First-principles data

Cs2Y2S3Te(11-20) surface in P3m1, film 4.1 angstroms in thickness
functional: HISS+SOC
electron affinity χ: 1.85 eV

Mo3Co in Pm-3n
functional: DFT-r2SCAN
calculated VBM–CBM gap: 0.00 eV

MgRh3In2 in P4/mmm
functional: DFT-r2SCAN
formation energy: -0.56 eV per atom

SrRuGe3 in P63/mmc, (10-10) surface, 10.6 Å film
functional: DFT-r2SCAN
surface energy σ: 1.06 J/m^2

Hf2ZrV2Se10 in C2/m, sheet, 1 layer
functional: BEEF-vdW
density of states N(E) averaged over approximately E_F ± 0.2 eV: 0.471 states/eV per atom
spin polarisation near the Fermi level: 79.81 %
highest spin moment of any atom: 1.283 Bohr magnetons

orthorhombic BiF3(100) surface, film 16.3 angstroms in thickness
functional: vdW-DF3-opt1
remark: doubtful: it includes the strain energy of another functional's geometry
surface energy σ: 0.78 J/m^2

YScO3 in R3, neutral O vacancy (site 2 of 2), 30-atom cell, from the pure elements
functional: DFT-PBEsol
defect formation enthalpy ΔH_f: 6.60 eV

Mg5Ag4Cu(110) surface in P4/mmm, film 9.1 angstroms in thickness
functional: HSE12s
density of states N(E) averaged over approximately E_F ± 0.2 eV: 0.340 states/eV per atom

Ti2ZnN MAX phase, As_{N} center, sublattice concentration 1/8
functional: r2SCAN+SOC
remark: doubtful: it includes the strain energy of another functional's geometry
substitutional energy: 5.32 eV

ZrGeSSe3 in Cmc21, sheet, 1 layer
functional: r2SCAN+D3(BJ)
formation energy: -0.89 eV per atom

ZrSnTe4(110) surface in Imma, film 8.4 angstroms in thickness
functional: DFT-PBEsol
electron affinity χ: 5.22 eV

Ta2Pt9Ni in P4/mmm
functional: r2SCAN+rVV10
density of states N(E) averaged over approximately E_F ± 0.4 eV: 0.496 states/eV per atom
spin polarisation near the Fermi level: -30.71 %
highest spin moment of any atom: 1.094 Bohr magnetons